{"formula": "sapphire (alumina)", "case": "complex formed by a Si-on-Al substitution and a C-on-Al substitution (Si_Al–C_Al), charge -1, spin 1/2, about C1 symmetry, nucleus: O with 1 C at 1.41 Å and 2 Al at 1.83 to 2.10 Å, 1.41 Å from the atom with the most spin", "xc": "r2SCAN on HSE06 geometries", "eQV_zz/h at the ¹⁷O nucleus [MHz]": -8.13, "local spin population from Voronoi analysis [electrons]": 0.074}